{"formula": "hexagonal WC", "sg": "P-6m2", "case": "V_C–B complex, B with 6 W and 2 C neighbors, incl. vacancy formation, μ_B from B2H6 with H2 released, μ_C from pure C", "xc": "r²SCAN", "remark": "not checked against measurements", "solution energy without ZPE correction [eV]": 0.92, "E_sol (with ZPE) [eV]": 0.61}
{"formula": "α-cristobalite SiO2(101) with a single-silanol density of 4.9 nm⁻²", "case": "those unreacted O-H bonds that were held in place (1 per cell) around the step O-MoOCl3* + H2O → O-MoOCl2(OH)* + HCl (earlier: MoOCl4 binds at O-H and loses Cl as HCl), cell covering 1.6 square nanometres", "xc": "finite-field PBEsol", "remark": "not checked against measurements; the product may have lower forms; each bond is taken as a local mode", "ΣI_IR of their stretches (after the step, E ∥ surface normal) [km/mol]": 3}